First-principles data

Calculations on the reaction Si-CH3 + CH3OH → Si-OCH3 + CH4 of one molecule with one Si-CH3 bond in amorphous SiC:H dielectric whose H atomic fraction is 42% (represented by Si40C44H60) (bond length 1.87 Å, one bond selected for a low transition-state energy, attacked Si (CN: 1 H, 3 C), leaving C (CN: 3 H, 1 Si) at 107°, 112° and 114° to the Si–C bond) with PBE0-D3(BJ) on r²SCAN+rVV10 geometries (remark: not checked against measurements; the glass is a bond-switching model) yield an energy of the molecule beside the bond before it reacts (relative to the free gas and the empty glass) of -0.12 eV.

Calculations on an O atom (bonded to C, and to Hf of the surface) of intact adsorbed CF3COOH on fluorinated monoclinic HfO2(-111), with 18.3 F per nm² (coverage 0.76 per nm²) with PBEsol ΔSCF on r²SCAN+rVV10 geometries (remark: not checked against measurements; the surface is metastable, as it has a lower form; a bond of the surface opens) yield a core-level O 1s binding-energy shift (relative to O bonded to C in gaseous CF3COOH) of 0.33 eV.

With PBEsol at r²SCAN's lattice, we obtain for a N atom occupying an O lattice site complexed with a N atom occupying an O lattice site (N_O–N_O) in rhombohedral perovskite LaAlO3 (charge +3, C1 symmetry, local vibrational mode: the only one, mainly a stretch of N-N) (remark: its lab check passed, but had no case like this) a harmonic wavenumber of 1798 cm-1.

With r²SCAN on r²SCAN+rVV10 geometries, we obtain for the reaction S-S + HCl → S-Cl + H-S of one molecule with one S-S bond in amorphous phase of GeS2 (typical single bond, r = 2.06 Å, attacked S (1 S, 1 Ge), leaving S (1 S, 1 Ge, 95° to the bond)) (remark: not checked against measurements; a learned potential made the glass) an energy of the molecule beside the bond before it reacts (relative to the free gas and the empty glass) of 0.12 eV.

With RPBE//rev-vdW-DF2, we obtain for AlCl3 adsorbed on the (110) face of CoAl terminated by both aluminum and cobalt and already bearing 17.6 cobalt adatoms per square nanometer (0.91 nm² of surface per periodic cell) (remark: the same calculation in rev-vdW-DF2 missed its lab check on clean surfaces; may include the slab's own magnetism; an adsorbed state may be short-lived; it may split as it lands) an adsorption energy (negative if bound) of -0.94 eV.

Calculations on the silylation channel of the gas-phase Sn(CH3)4 + Si2H6 reaction leading to Sn(SiH3)(CH3)3 + SiH3CH3 with CCSD(T)//ωB97X-D3(BJ) (remark: not checked against measurements) yield a reaction enthalpy at 298 K of -33.5 kJ/mol.

With HSE06, we obtain for substitutional S complexed with substitutional Se (S_Si–Se_Si) in diamond cubic Si (Fd-3m, #227) (charge +1, spin 1/2, about C3v symmetry, nucleus: Si with 4 Si at 2.35 to 2.36 Å, 3.86 Å from the atom with the most spin, mean of 3 alike) (remark: probably depends on the cell's size; sensitive to the k-mesh) a net spin on the atom (in its Voronoi cell) of 0.006 electrons and a net s spin on the atom (in its PAW sphere) of 0.002 electrons.

Calculations on an In atom (bonded to 6 O; 3.66 Å from the defect) at an O vacancy (charge 0; the missing O was bonded to 2 In and 2 Zn; nearest metals In at 1.7 Å, In at 2.0 Å, Zn at 2.1 Å, Zn at 2.5 Å and In at 3.6 Å) in amorphous ternary oxide containing indium and zinc in a mole ratio of 1 to 1 with LAK on r²SCAN geometries (remark: such values missed their lab check, which had only other elements; a learned potential made the glass) yield a quadrupole coupling C_Q of ¹¹⁵In of 27 MHz.

With r²SCAN on HSE06 geometries, we obtain for a Cr atom occupying a Ga lattice site (Cr_Ga) in zinc-blende GaP (charge 0, spin 3/2, about C3v symmetry, nucleus: Ga with 4 P at 2.36 to 2.38 Å, 3.83 Å from the atom with the most spin, mean of 6 alike) (remark: the isotropic part lacks core polarization; in a test radical the isotropic part was over 25% off the all-electron value) an isotropic ⁶⁹Ga hyperfine coupling a of 26.4 MHz and an axial ⁶⁹Ga hyperfine coupling b (A∥ = a + 2b) of 0.84 MHz.

With PBEsol ΔSCF on r²SCAN+rVV10 geometries, we obtain for a C atom (bonded to 3 H and C; one of 6 alike) of intact adsorbed 2,2,6,6-tetramethyl-3,5-heptanedione (enol) on non-crystalline Al2O3 carrying 7.2 OH per nm² of surface (areal coverage of 0.45 per square nanometer) (remark: not checked against measurements; one small patch, and a learned potential made the glass; the surface is metastable, as it has a lower form) a core-level C 1s binding-energy shift (relative to C bonded to 3 H and C in gaseous Hthd, a mean over 6 such atoms) of -0.35 eV.

With LAK ΔSCF on r²SCAN geometries, we obtain for a Zn atom (neighbours O at 1.99, 2.07, 2.21 and 2.22 Å; H at 1.67 Å; nearest metal Zn at 3.06 Å; 1.67 Å from the defect) at an O vacancy holding one H (charge -1; as H on metal; the missing O was bonded to 2 In, 1 Ga and 1 Zn; nearest metals Ga at 1.8 Å, In at 2.1 Å, In at 2.2 Å, Zn at 2.2 Å and In at 3.5 Å) in a-In–Ga–Zn–O with cation ratio In:Ga:Zn = 5:1:3 (remark: not checked against measurements; a learned potential made the glass; it may ionize in a larger cell; metals trap two of the electrons, and in HSE06 such forms are almost never as stable as charge +1; without the cell's charged background, about 0.2 eV higher per unit of positive charge) a core-level Zn 2p binding-energy shift (relative to its element's mean in the defect-free film) of -0.33 eV.

Calculations on the recoil ejection of GaCl from the surface of initially bare amorphous InGaZnO4, then modified (added HCl: 7.7 per nm²) (kick along the outward normal to the group GaCl as a whole with ligands that it shared with its neighbours, which has 3 Ga-O, 1 Ga-Cl and 1 Cl-Zn bonds to the surface and whose Ga lies 4.11 Å below the highest atom, 1.16 nm² cell at 0 K) with RPBE on r²SCAN geometries (remark: not checked against measurements; a learned potential made the glass) yield a frozen-atom removal energy (to take neutral GaCl far away with every atom frozen) of 6.67 eV.

Calculations on the reaction La-O + NH3 → La-NH2 + H-O of one molecule with one La-O bond in amorphous phase of La2Hf2O7 (averaged over 3 representative bonds) with rev-vdW-DF2 on r²SCAN+rVV10 geometries (remark: the same calculation in r2SCAN+rVV10 missed its lab check on reaction energies; a learned potential made the glass; the search is unsure in glasses with a metal; at some sites the attacked bond doesn't fully break; at some sites it includes a lasting rearrangement of the glass; at some sites the energy may include a settling of the glass) yield a reaction energy (from the free gas and the empty glass, negative if favourable) of 1.26 eV.

With r2SCAN, we obtain for an interstitial O atom complexed with an Al vacancy defect (O_i–Vac_Al) in Al5Mo (R-3c, #167) (vacancy on the 12c Al site, in a hole beside the vacant site) (remark: not checked against measurements) a formation energy relative to that of O's most stable site (extreme Al-rich limit, where a native defect costs no energy) of 0.98 eV, a formation energy relative to that of O's most stable site (extreme Mo-rich limit, where a native defect costs no energy) of 0.43 eV and a formation energy relative to that of O's most stable site (chemical potentials midway between their two extremes) of 0.71 eV.

With B3LYP-D4/C-PCM, we obtain for the first intermediate in Si–O bond rupture by aqueous OH⁻ attack on a Si(OH)F2–OSiH3 cluster representing SiO2 (6 further explicit waters, etchant at 1 mol/L, associative path; at this point: adduct) a Si-O distance (bond to the leaving group) of 1.657 Å.

Calculations on gaseous SiMe2(iPr) (name: isopropyldimethylsilicon) with binary-encounter-Bethe (BEB) theory on G0W0 levels//ωB97X-D3(BJ) (remark: not checked against measurements) yield an electron-impact ionization rate coefficient (Maxwellian electrons, kT = 2 eV) of 7.4e-16 m³/s, an electron-impact ionization rate coefficient (Maxwellian electrons, kT = 3 eV) of 4.9e-15 m³/s, an electron-impact ionization rate coefficient (Maxwellian electrons, kT = 5 eV) of 2.9e-14 m³/s and an electron-impact ionization rate coefficient (Maxwellian electrons, kT = 10 eV) of 1.4e-13 m³/s.